DFT-r2SCAN predicts that half-Heusler ScPtBi has a free path beyond which half of the heat is carried at 300 K by the Boltzmann equation in r2SCAN of 87.2 nm, a share of the heat-carrying phonons' scattering that is by four-phonon collisions at 300 K by the Boltzmann equation in r2SCAN of 8.5 % and a rise in the lattice thermal conductivity in r2SCAN at 300 K with one isotope of each element of 0.31 %.

DFT-r2SCAN predicts that monoclinic Nd2C2S (C2/c) has a free path beyond which half of the heat is carried at 300 K by the Boltzmann equation in r2SCAN of 40.2 nm and a share of the heat-carrying phonons' scattering that is by four-phonon collisions at 300 K by the Boltzmann equation in r2SCAN of 21.3 %.

DFT-r2SCAN gives hexagonal Zr2N2Po (P6_3/mmc) a free path beyond which half of the heat is carried at 300 K by the Boltzmann equation in r2SCAN of 34.3 nm and a share of the heat-carrying phonons' scattering that is by four-phonon collisions at 300 K by the Boltzmann equation in r2SCAN of 4.2 %.

r2SCAN+rVV10 gives rhombohedral LiMn3I8 (R-3m) a free path beyond which half of the heat is carried at 300 K by the Boltzmann equation in r2SCAN of 11.1 nm and a share of the heat-carrying phonons' scattering that is by four-phonon collisions at 300 K by the Boltzmann equation in r2SCAN of 10.2 %.

r2SCAN+rVV10 gives trigonal SnSiTe3 (P-31m) a free path beyond which half of the heat is carried at 300 K by the Boltzmann equation in r2SCAN of 34.3 nm and a share of the heat-carrying phonons' scattering that is by four-phonon collisions at 300 K by the Boltzmann equation in r2SCAN of 6.6 %.

DFT-r2SCAN gives monoclinic Gd2O3 (C2/m) a free path beyond which half of the heat is carried at 300 K by the Boltzmann equation in r2SCAN of 18.7 nm and a share of the heat-carrying phonons' scattering that is by four-phonon collisions at 300 K by the Boltzmann equation in r2SCAN of 16.7 %.

r2SCAN+rVV10 gives chalcopyrite CdSnAs2 (I-42d) a free path beyond which half of the heat is carried at 300 K by the Boltzmann equation in r2SCAN of 229.3 nm and a share of the heat-carrying phonons' scattering that is by four-phonon collisions in r2SCAN with dispersion forces at 300 K of 21.2 %.

r2SCAN+rVV10 predicts that rhombohedral HgZnTeS (R3m) has a free path beyond which half of the heat is carried at 300 K by the Boltzmann equation in r2SCAN of 16.5 nm and a share of the heat-carrying phonons' scattering that is by four-phonon collisions at 300 K by the Boltzmann equation in r2SCAN of 38.1 %.

r2SCAN+rVV10 predicts that rhombohedral CuGeAsSe (R3m) has a free path beyond which half of the heat is carried at 300 K by the Boltzmann equation in r2SCAN of 125.9 nm and a share of the heat-carrying phonons' scattering that is by four-phonon collisions at 300 K by the Boltzmann equation in r2SCAN of 14.0 %.

DFT-r2SCAN predicts that tetragonal SmMnSbO (P4/nmm) has a free path beyond which half of the heat is carried at 300 K by the Boltzmann equation in r2SCAN of 22.8 nm and a share of the heat-carrying phonons' scattering that is by four-phonon collisions at 300 K by the Boltzmann equation in r2SCAN of 8.5 %.

r2SCAN+rVV10 predicts that La4AgTe3 (P2/c) has a free path beyond which half of the heat is carried at 300 K by the Boltzmann equation in r2SCAN of 30.0 nm and a share of the heat-carrying phonons' scattering that is by four-phonon collisions at 300 K by the Boltzmann equation in r2SCAN of 12.6 %.

r2SCAN+rVV10 predicts that monoclinic InSbSe4 (P2/m) has a free path beyond which half of the heat is carried at 300 K by the Boltzmann equation in r2SCAN of 28.2 nm and a share of the heat-carrying phonons' scattering that is by four-phonon collisions at 300 K by the Boltzmann equation in r2SCAN of 6.0 %.

DFT-r2SCAN predicts that monoclinic Cu3AsSe2S2 (C2) has a free path beyond which half of the heat is carried at 300 K by the Boltzmann equation in r2SCAN of 93.9 nm and a share of the heat-carrying phonons' scattering that is by four-phonon collisions at 300 K by the Boltzmann equation in r2SCAN of 11.4 %.

DFT-r2SCAN predicts that pyrochlore Gd2Sn2O7 has a free path beyond which half of the heat is carried at 300 K by the Boltzmann equation in r2SCAN of 67.7 nm and a share of the heat-carrying phonons' scattering that is by four-phonon collisions at 300 K by the Boltzmann equation in r2SCAN of 14.0 %.

DFT-r2SCAN gives 14H-SiC a free path beyond which half of the heat is carried at 300 K by the Boltzmann equation in r2SCAN of 541.0 nm, a mean lattice thermal conductivity with one isotope of each element at 300 K by the Boltzmann equation in r2SCAN of 382.46 W/(m K), a share of the heat-carrying phonons' scattering that is by four-phonon collisions at 300 K by the Boltzmann equation in r2SCAN of 1.1 % and a rise in the lattice thermal conductivity in r2SCAN at 300 K with one isotope of each element of 12.8 %.

DFT-r2SCAN gives rock-salt MnSe a free path beyond which half of the heat is carried at 300 K by the Boltzmann equation in r2SCAN of 11.0 nm and a share of the heat-carrying phonons' scattering that is by four-phonon collisions at 300 K by the Boltzmann equation in r2SCAN of 23.7 %.

DFT-r2SCAN predicts that Li2MnV(PO4)2 (P21/m) has a free path beyond which half of the heat is carried at 300 K by the Boltzmann equation in r2SCAN of 13.4 nm and a share of the heat-carrying phonons' scattering that is by four-phonon collisions at 300 K by the Boltzmann equation in r2SCAN of 14.1 %.

r2SCAN+rVV10 gives CrPTe3 (C2/m) a free path beyond which half of the heat is carried at 300 K by the Boltzmann equation in r2SCAN of 33.0 nm and a share of the heat-carrying phonons' scattering that is by four-phonon collisions at 300 K by the Boltzmann equation in r2SCAN of 10.4 %.

DFT-r2SCAN gives cubic Zn3MnSe4 (P-43m) a free path beyond which half of the heat is carried at 300 K by the Boltzmann equation in r2SCAN of 148.8 nm and a share of the heat-carrying phonons' scattering that is by four-phonon collisions at 300 K by the Boltzmann equation in r2SCAN of 16.5 %.

DFT-r2SCAN predicts that Nb3GaN (Cmcm) has a free path beyond which half of the heat is carried at 300 K by the Boltzmann equation in r2SCAN of 35.4 nm, a share of the heat-carrying phonons' scattering that is by four-phonon collisions at 300 K by the Boltzmann equation in r2SCAN of 5.8 % and a rise in the lattice thermal conductivity in r2SCAN at 300 K with one isotope of each element of 1.02 %.

DFT-r2SCAN gives monoclinic CuHgInTe3 (Cm) a free path beyond which half of the heat is carried at 300 K by the Boltzmann equation in r2SCAN of 79.3 nm and a share of the heat-carrying phonons' scattering that is by four-phonon collisions at 300 K by the Boltzmann equation in r2SCAN of 24.0 %.

DFT-r2SCAN predicts that Mg3GaN (Pm-3m) has a free path beyond which half of the heat is carried at 300 K by the Boltzmann equation in r2SCAN of 12.0 nm and a share of the heat-carrying phonons' scattering that is by four-phonon collisions at 300 K by the Boltzmann equation in r2SCAN of 13.6 %.

DFT-r2SCAN gives monoclinic RuAs4 (C2/m) a free path beyond which half of the heat is carried at 300 K by the Boltzmann equation in r2SCAN of 79.8 nm and a share of the heat-carrying phonons' scattering that is by four-phonon collisions at 300 K by the Boltzmann equation in r2SCAN of 4.2 %.

DFT-r2SCAN predicts that rhombohedral YMg2Cr3S8 (R-3m) has a free path beyond which half of the heat is carried at 300 K by the Boltzmann equation in r2SCAN of 110.8 nm and a share of the heat-carrying phonons' scattering that is by four-phonon collisions at 300 K by the Boltzmann equation in r2SCAN of 5.9 %.

r2SCAN+rVV10 gives rhombohedral HfGeO3 (R-3) a free path beyond which half of the heat is carried at 300 K by the Boltzmann equation in r2SCAN of 131.5 nm, a mean lattice thermal conductivity with one isotope of each element at 300 K by the Boltzmann equation in r2SCAN of 8.76 W/(m K) and a share of the heat-carrying phonons' scattering that is by four-phonon collisions at 300 K by the Boltzmann equation in r2SCAN of 6.7 %.

DFT-r2SCAN gives cubic Hf3Al3N (Fd-3m) a free path beyond which half of the heat is carried at 300 K by the Boltzmann equation in r2SCAN of 59.5 nm and a share of the heat-carrying phonons' scattering that is by four-phonon collisions at 300 K by the Boltzmann equation in r2SCAN of 2.8 %.

DFT-r2SCAN gives Ba2Fe2OS2F2 (I4/mmm) a free path beyond which half of the heat is carried at 300 K by the Boltzmann equation in r2SCAN of 19.6 nm and a share of the heat-carrying phonons' scattering that is by four-phonon collisions at 300 K by the Boltzmann equation in r2SCAN of 10.7 %.

DFT-r2SCAN predicts that trigonal Sr5Nb4O15 (P-3c1) has a free path beyond which half of the heat is carried at 300 K by the Boltzmann equation in r2SCAN of 8.3 nm and a share of the heat-carrying phonons' scattering that is by four-phonon collisions at 300 K by the Boltzmann equation in r2SCAN of 16.1 %.

DFT-r2SCAN predicts that Cu2GaS3 (Cc) has a free path beyond which half of the heat is carried at 300 K by the Boltzmann equation in r2SCAN of 246.4 nm and a share of the heat-carrying phonons' scattering that is by four-phonon collisions at 300 K by the Boltzmann equation in r2SCAN of 15.0 %.

r2SCAN+rVV10 gives Bi3InTe6 (R3m) a free path beyond which half of the heat is carried at 300 K by the Boltzmann equation in r2SCAN of 11.8 nm, a mean lattice thermal conductivity with one isotope of each element at 300 K by the Boltzmann equation in r2SCAN of 0.74 W/(m K), a share of the heat-carrying phonons' scattering that is by four-phonon collisions at 300 K by the Boltzmann equation in r2SCAN of 13.3 % and a lattice thermal conductivity in its best direction at 300 K by the Boltzmann equation in r2SCAN of 0.95 W/(m K).

DFT-r2SCAN gives monoclinic Ba6Ga2O (P2_1/c) a free path beyond which half of the heat is carried at 300 K by the Boltzmann equation in r2SCAN of 24.2 nm and a share of the heat-carrying phonons' scattering that is by four-phonon collisions at 300 K by the Boltzmann equation in r2SCAN of 10.8 %.

DFT-r2SCAN gives hexagonal ScNbN2 (P6_3/mmc) a free path beyond which half of the heat is carried at 300 K by the Boltzmann equation in r2SCAN of 128.0 nm and a share of the heat-carrying phonons' scattering that is by four-phonon collisions at 300 K by the Boltzmann equation in r2SCAN of 3.1 %.